{"formula": "amorphous In-Ga-Zn oxide (In:Ga:Zn = 3:1:2)", "case": "Zn atom (bonded to 3 O; to 4 O without the defect; 3.40 Å from the defect) at an O vacancy (charge +2; the missing O was bonded to 2 In, 1 Ga and 1 Zn; nearest metals In at 1.9 Å, Ga at 2.0 Å, In at 2.6 Å, In at 2.9 Å and Zn at 3.2 Å)", "xc": "LAK on r2SCAN geometries", "remark": "such values missed their lab check; a learned potential made the glass; includes a lasting rearrangement of the glass", "zinc-67 quadrupolar coupling C_Q [MHz]": 47.1}
{"formula": "aqueous oxidation of the Si-H bond of Si(OSiH3)(SiH3)2-H (a cluster model of silicon's native oxide) by peracetic acid with HF", "case": "3 further explicit waters, etchant at 1 mol/L, its parts already together, multistep oxidation", "xc": "LC-ωPBE-D3(BJ)/SMD//B3LYP-D4", "remark": "this method missed its lab check; the change with temperature is unreliable", "log10 k (Eyring, per bond, k in s⁻¹, 80 °C, 1 M preassociated etchant)": -6.6}
{"formula": "α-cristobalite SiO2(101) with 4.9 Q³ silanols/nm²", "case": "C atom (in C10H28GeO2SbSi2; bonded to 3 H and Si; one of 6 alike) of the adsorbed product of the step O-Ge(OEt)3* + Sb(SiMe3)3 → O-Ge(OEt)2(Sb(SiMe3)2)* + SiMe3(OEt) (earlier: Ge(OEt)4 binds at O-H and loses OEt as EtOH), coverage 0.61 per nm²", "xc": "r2SCAN ΔSCF on r2SCAN+rVV10 geometries", "remark": "not checked against measurements; the product may have lower forms; less sure, as electrons probably drifted into a level that the hole pulls down", "core-level C 1s binding-energy shift (relative to C bonded to 3 H and Si in gaseous Sb(SiMe3)3) [eV]": 0.14, "final-state (screening) part of the C 1s shift (relative to C bonded to 3 H and Si in gaseous Sb(SiMe3)3) [eV]": -0.62}
{"formula": "amorphous InGaZnO4 with 6.9 OH per nm²", "case": "band of the W-O stretch of O bonded to Ga and W (mixed with the Ga-O stretch of O bonded to Ga and W; one mode per cell) at the reacting site after the step O-H* + WF6 → O-WF5* + HF, 1.2 nm² cell", "xc": "r2SCAN+rVV10", "remark": "not checked against measurements; one small patch, and a learned potential made the glass; the product may have lower forms", "per-cell infrared absorption intensity for light polarized normal to the surface [km/mol]": 33}
{"formula": "gaseous Ir(CO)(CNMe)", "case": "name: carbonyl(methyl isocyanide)iridium", "xc": "binary-encounter-Bethe (BEB) theory on G0W0 levels//ωB97X-D3(BJ)", "remark": "not checked against measurements", "total electron-impact ionization cross section at the peak [Å²]": 18.3, "electron energy E_max at peak ionization cross section [eV]": 72}
{"formula": "bare Rh(111) surface", "case": "ordered monolayer of the alkyne C20H38 (R-C≡CH → RCC* + ½ H2, R = octadecyl)", "xc": "r2SCAN+rVV10 on rev-vdW-DF2 geometries", "remark": "not checked against measurements; a small difference, which magnifies errors", "ΔE per added molecule (4.02 → 4.60 molecules/nm², ΔE < 0 favorable) [eV]": -2.9, "ΔE per added molecule (4.60 → 5.36 molecules/nm², ΔE < 0 favorable) [eV]": -2.6}
{"formula": "amorphous In-Ga-O with In:Ga = 2:1", "case": "Ga atom (neighbours O at 1.87, 1.88, 1.89 and 1.89 Å; nearest metal In at 2.90 Å; 2.15 Å from the defect) at an O vacancy (charge +2; the missing O was bonded to 1 In and 2 Ga; nearest metals Ga at 2.1 Å, Ga at 2.2 Å, In at 2.3 Å, Ga at 3.2 Å and In at 3.5 Å)", "xc": "r²SCAN", "remark": "such values missed their lab check; a learned potential made the glass", "⁷¹Ga C_Q [MHz]": 29.2, "electric field gradient asymmetry parameter": 0.42}
{"formula": "CaF2", "sg": "Fm-3m", "case": "interstitial Ag", "xc": "DD-RSH-CAM", "remark": "the guest may have taken a host atom's site; this charge state isn't settled", "d_min(Ag–F), q = -1 [Å]": 2.66}
{"formula": "Al-terminated Al3Ti(110) slab with Pd substituted at one Al site 4.0 Å below the surface", "xc": "rev-vdW-DF2", "remark": "this method missed its lab check on pure metals", "substitution energy E_sub (Pd on the Al site, elemental solid reference states) [eV]": 0.51}
{"formula": "h-BN", "sg": "P63/mmc", "case": "beryllium-on-boron substitution, at the measured lattice, charge 0, spin 1/2, about C2v symmetry, nucleus: B with 3 N at 1.41 to 1.47 Å, 3.95 Å from the atom with the most spin, mean of 2 alike", "xc": "HSE", "¹¹B quadrupolar coupling constant C_Q [MHz]": 3.70, "asymmetry parameter η": 0.22, "local spin population from Voronoi analysis [electrons]": -0.006, "s-projected spin magnetization within the atom's PAW sphere [electrons]": -0.001, "p-orbital spin population in the atom's PAW sphere [electrons]": -0.006}
{"formula": "the reaction SiH3CH3* → CH3* + SiH3* on Si-terminated tetragonal MoSi2(112) precovered with 19.4 Mo per nm²", "case": "1.24 nm² cell", "xc": "rev-vdW-DF2", "remark": "this method missed its lab check on clean surfaces' barriers; the clean surface was searched harder than the layer; it binds differently on the clean surface", "TS energy shift, covered minus clean surface, gas-referenced [eV]": -2.63}
{"formula": "ruthenium-containing Σ = 3 (110) twist boundary in body-centred cubic Mo", "case": "substituting for Mo, 1.19 solute atoms per nm²", "xc": "PBEsol + Landauer transport", "remark": "the same calculation in r2SCAN missed its lab check on pure metals' clean boundaries; may not be converged", "additional specific resistance due to the solute [fΩ m²]": -0.014, "specific resistance (resistance × area) [fΩ m²]": 0.727, "mean electron reflectivity [%]": 46.5, "conductance per area from the Landauer formula [×10¹⁵ S/m²]": 0.6399}